formula  symmetry  theory  number of electrons in occupied 2p states per B atom  boron 2p band centre (filled states only, valence band top at zero) [eV]  number of electrons in occupied 2p states per O atom  oxygen 2p band centre (filled states only, valence band top at zero) [eV]
PaCsB2O6  Pmn2_1  r2SCAN  1.0  -4.29  4.8  -2.38